First-principles data

- O-precovered Ru(0001) (0.25 ML, hcp sites, 2×2), surface Ru atom (bonded to 9 Ru, and to S of the adsorbate; 1.2 Å below the adsorbate-free surface's top heavy atom) beside intact adsorbed H2S, at a coverage of 0.99/nm²: PBEsol ΔSCF on r²SCAN+rVV10 geometries binding energy E_b of the ruthenium 3d5/2 level with respect to the Fermi energy after calibration to one experimental line 279.69 eV, ΔE_B(Ru 3d5/2) relative to the substrate line -0.31 eV